LAK + defect scattering theory gives V_{Mo} in MoSi2 in I4/mmm (remark: not checked against measurements; only the initial slope, as a whole at.% may add far less) an isotropic average of the dilute-limit defect resistivity per at.% of 75.3 μΩ cm per at.%.
PBEsol + defect scattering theory gives Mn_{Ni} in NiSi in Pnma (remark: not checked against measurements; the functionals differ widely) an isotropic average of the dilute-limit defect resistivity per at.% of 16.3 μΩ cm per at.%.